Crystal & System & Functional & Remark & Result \\
\hline
the aqueous cleavage of the Ge-O bond of Ge(GeH3)(OH)2-OGeH3 (a cluster model of germanium's native oxide) by H2O2 (keeping its O-O bond) & 3 further explicit waters, etchant at 1 mol/L, associative path & ωB97M-V/SMD//B3LYP-D4 & this method missed its lab check; in ωB97M-V/SMD it lies below a neighboring minimum, so is no barrier from that side & free energy of TS1 with respect to the isolated reactants at 25 °C (Ge–O formation with 2 H transfers) 78.4 kJ/mol; free energy of the hydrogen-transfer transition state TS2 with respect to the isolated reactants at 25 °C 73.5 kJ/mol; Gibbs free energy of TS3 (Ge-O bond cleavage) relative to the separated reactants at 25 °C 43.1 kJ/mol \\
the aqueous cleavage of the Si-N bond of SiF3-NHBH2 (a cluster model of SiBN) by water & 3 further explicit waters, in pure water, associative path & PBE0-D3(BJ)/SMD//B3LYP-D4 & this method missed its lab check; no saddle was found, so a constrained structure stands in for it; in ωB97M-V/SMD it lies below a neighboring minimum, so is no barrier from that side & first transition-state free energy referenced to the reactants at infinite separation (silicon–oxygen bond formation, 25 °C) 22.1 kJ/mol \\
SiF$_3$-CH$_2$SiH$_3$ Si-C bond oxidation by the anion HO$_2$⁻ in aqueous solution, cluster model of SiC or SiCO & 3 additional explicit water molecules, 1 M etchant, stepwise oxidation & ωB97M-V/C-PCM//B3LYP-D4 & this method missed its lab check; no saddle was found, so a constrained structure stands in for it; in ωB97M-V/SMD it lies below a neighboring minimum, so is no barrier from that side & first transition-state free energy referenced to the reactants at infinite separation (silicon–oxygen bond formation, 25 °C) 24.0 kJ/mol \\
Si–O bond cleavage in Si(OH)F$_2$-OSi(OH)$_3$ (SiO$_2$ cluster model) by OH⁻ and N(CH$_3$)$_4$⁺ in aqueous solution & 1 M pre-complexed etchant, +3 explicit H2O, associative route & ωB97M-V/SMD//B3LYP-D4 & this method missed its lab check; in ωB97M-V/SMD it lies below a neighboring minimum, so is no barrier from that side & first transition-state free energy referenced to the reactants at infinite separation (silicon–oxygen bond formation, 25 °C) -20.1 kJ/mol \\
F⁻-induced Si–N bond scission in SiF$_3$-N(SiH$_3$)$_2$ (a cluster representing silicon nitride) in water & 4 additional explicit H₂O, etchant at 1 mol L⁻¹, associative reaction path & PBE0-D3(BJ)/SMD//B3LYP-D4 & this method missed its lab check; no saddle was found, so a constrained structure stands in for it; in ωB97M-V/SMD it lies below a neighboring minimum, so is no barrier from that side & first transition-state free energy referenced to the reactants at infinite separation (silicon–fluorine bond formation, 25 °C) 32.9 kJ/mol \\
attack of H$_3$PO$_4$(aq) that breaks the Si–N bond of SiF$_3$-NHSiH$_3$ (a cluster representing silicon nitride) & no explicit water beyond the model, etchant concentration 1 mol·L⁻¹, associative mechanism & LC-ωPBE-D3(BJ)/SMD//B3LYP-D4 & this method missed its lab check; no saddle was found, so a constrained structure stands in for it & first transition-state free energy referenced to the reactants at infinite separation (silicon–oxygen bond formation, 25 °C) 30.2 kJ/mol \\
NH$_2$O⁻ attack on Si(OSiH$_3$)$_2$(SiH$_3$)–H (molecular model of native silicon oxide) in water with rupture of the Si–H bond & 3 additional explicit H₂O, etchant at 1 mol L⁻¹, associative reaction path & r2SCAN-D4/SMD//B3LYP-D4 & this method missed its lab check; no saddle was found, so a constrained structure stands in for it & first transition-state free energy referenced to the reactants at infinite separation (silicon–oxygen bond formation, 25 °C) 27.1 kJ/mol \\
the aqueous oxidation of the Si-Ge bond of Si(OH)3-Ge(GeH3)3 (a cluster model of SiGe) by HO2⁻ & 3 further explicit waters, etchant at 1 mol/L, multistep oxidation & ωB97M-V/SMD//B3LYP-D4 & this method missed its lab check & first transition-state free energy referenced to the reactants at infinite separation (silicon–oxygen bond formation, 25 °C) 14.2 kJ/mol; free energy of the adduct intermediate relative to the isolated reactants at 25 °C -9.2 kJ/mol; ΔG(TS2) vs. separated reactants (Ge–O forming, Si–Ge and O–O breaking, H transfer, 25 °C) 5.5 kJ/mol; G(product complex) − G(separated reactants) at 25 °C -456.5 kJ/mol \\